a-TiO2 (4.1 OH/nm²), Mo(CO)6 adsorbed, surface cell area 1.46 nm² / r2SCAN+rVV10 (remark: not checked against measurements; one patch of a glass that a learned potential made) / molecular adsorption energy (negative if bound) -0.71 eV
a-Al2O3 (7.2 OH/nm²), dicarbonyl(methylcyclopentadienyl)(nitrosyl)molybdenum adsorbed, surface cell area 1.11 nm² / r2SCAN+rVV10 (remark: not checked against measurements; one patch of a glass that a learned potential made; the slab has a lower form) / molecular adsorption energy (negative if bound) -1.10 eV
pristine Cu(111), butyltrihydroxysilane adsorbed, surface cell area 0.88 nm² / r2SCAN+rVV10 (remark: crowded by its periodic images) / molecular adsorption energy (negative if bound) -1.12 eV
model native oxide of Cu: Cu2O(100), bridging OH coverage 5.6 per nm², bis(ethylcyclopentadienyl)ruthenium adsorbed on a full inhibitor layer of acetic acid (bound by AcOH + OH* → C2H3O2* + H2O; 5.6 per nm²), less one molecule per cell,, surface cell area 1.43 nm² / r2SCAN+rVV10 (remark: not checked against measurements) / molecular adsorption energy (negative if bound) -0.74 eV
bare W(110), Mo(CO)6 adsorbed on a full inhibitor layer of 3-hexyne (bound by hexyne → C6H9* + ½ H2; 3.4 per nm²), 1.48 nm² cell / rev-vdW-DF2//r2SCAN+rVV10 (remark: not checked against measurements) / molecular adsorption energy (negative if bound) -0.36 eV
pristine TiN(100), (1-ethyl-1,4-cyclohexadiene)(ethylbenzene)ruthenium adsorbed on a full inhibitor layer of butanethiol (bound by BuSH → C4H9S* + ½ H2; 5.6 per nm²), less one molecule per cell,, surface cell area 1.78 nm² / optB88-vdW//r2SCAN+rVV10 (remark: not checked against measurements; the reference layer relaxed to a lower form) / molecular adsorption energy (negative if bound) -0.89 eV
β-Si3N4(0001) with 6.0 × 10¹⁴ cm⁻² OH and 6.0 × 10¹⁴ cm⁻² NH, butanethiol adsorbed, surface cell area 1.50 nm² / rev-vdW-DF2//r2SCAN+rVV10 (remark: not checked against measurements; the slab has a lower form) / molecular adsorption energy (negative if bound) -0.54 eV
hydroxylated ZrO2(-111) in the monoclinic phase, with 4.5 bridging OH/nm², H2O adsorbed on a full inhibitor layer of acetic acid (bound by AcOH + OH* → C2H3O2* + H2O; 4.5 per nm²), surface cell area 1.33 nm² / HSE06-D3(BJ)//r2SCAN+rVV10 (remark: r2SCAN+rVV10 missed its lab check on layers' densities and losses) / molecular adsorption energy (negative if bound) -1.13 eV
a-SiO2 (4.1 OH/nm²), HfCl4 adsorbed on a full inhibitor layer of CF3COOH (bound by CF3COOH + OH* → C2O2F3* + H2O; 3.4 per nm²), less one molecule per cell,, surface cell area 1.45 nm² / optB88-vdW//r2SCAN+rVV10 (remark: not checked against measurements; one patch of a glass that a learned potential made; the slab has a lower form) / molecular adsorption energy (negative if bound) -0.90 eV
pristine Mo(110), bis(ethylcyclopentadienyl)ruthenium adsorbed on a full inhibitor layer of (dimethylamino)trimethylsilane (bound by SiMe3(NMe2) → SiC5H14N* + ½ H2; 2.0 per nm²), less one molecule per cell,, surface cell area 1.54 nm² / r2SCAN+rVV10 (remark: not checked against measurements) / molecular adsorption energy (negative if bound) -2.68 eV
bare Ru(0001), isopropoxodimethylaluminium adsorbed on a full inhibitor layer of bis(dimethylamino)dimethylsilane (bound by SiMe2(NMe2)2 → SiC6H17N2* + ½ H2; 1.9 per nm²), 1.57 nm² cell / optB88-vdW//r2SCAN+rVV10 (remark: not checked against measurements) / molecular adsorption energy (negative if bound) -1.27 eV
a-WO3 with 4.1 OH/nm² (W native oxide model), tetrakis(dimethylamido)hafnium adsorbed on a full inhibitor layer of trimethoxy(propyl)silane (bound by Si(nPr)(OMe)3 + H* → SiC5H13O2* + CH4O; 2.0 per nm²), less one molecule per cell,, surface cell area 1.46 nm² / HSE06-D3(BJ)//r2SCAN+rVV10 (remark: not checked against measurements; one patch of a glass that a learned potential made) / molecular adsorption energy (negative if bound) -1.13 eV